Calculated properties

According to r2SCAN+rVV10, NdPt₂(110) deposited on Ca₄As₂O(001) (remark: this method failed a lab check: work of separation) has an ideal work of separation of 1.75 J m-2. According to r2SCAN+rVV10, PbZrO₃(001) deposited on AgAlS₂(101) has an ideal work of separation of 1.51 J m-2, a shortest interatomic distance across the interface of 1.76 Å and an interface dipole barrier of -2.06 eV. According to r2SCAN+rVV10, P4/nmm AgLaOS(001) on Pnma SrZrO3(010) has an ideal work of separation of 1.40 J m-2, a shortest interatomic distance across the interface of 2.31 Å and an interface dipole barrier of -0.22 eV. At the r2SCAN+rVV10 level, In(101) deposited on Si-terminated A15-type V₃Si(111) shows an ideal work of separation of 2.23 J m-2, a work of adhesion (lesser of the work of separation and twice the metal surface energy) of 1.03 J m-2, a wetting angle of 0 deg and an interfacial separation of 1.80 Å.